(2×2)-O_hcp/Ru(0001) at θ_O = 0.25, surface O atom (bonded to Ru, and to C of the adsorbate; 0.8 Å above the adsorbate-free surface's top heavy atom) beside reacted dicobalt hexacarbonyl tert-butylacetylene (split into C12H9Co2O6 (on O and Ru) and H (on Ru)), adsorbate coverage of 0.57 per nm² by r²SCAN+rVV10 (remark: other products may be lower) => r(O-Ru) 2.13 Å, distance from surface O to the bonded C atom of the adsorbate 1.29 Å
amorphous Al₂O₃ bearing 7.2 fluorine atoms per square nanometer, O atom (bonded to Ru; one of 3 alike) of intact adsorbed RuO4, adsorbate coverage of 0.90 per nm² by r²SCAN+rVV10 (remark: one small patch, and a learned potential made the glass; the surface is metastable, as it has a lower form) => r(O-Ru) 1.67 Å, height above the topmost non-hydrogen atom of the adsorbate-free surface 1.6 Å